DFT results

Task: estimate the r2SCAN molecular dynamics result for one impact of a neutral 35 eV Ar atom on bare Si(100) p(2x2) slab with tilted dimers (normal impact, in-plane distance from the aim point 1.79 Å for outermost-layer Si and 0.84 Å for Si at depth 1.4 Å, sample at 0 K, depths referenced to the topmost host atom, negative outward) (remark: one trajectory, not a mean).
Answer: projectile depth at 1 fs -3.32 Å, projectile depth at 6 fs -2.67 Å, projectile depth at 11 fs -2.02 Å, projectile depth at 16.1 fs -1.37 Å, projectile depth at 21.3 fs -0.73 Å and projectile depth at 26.9 fs -0.09 Å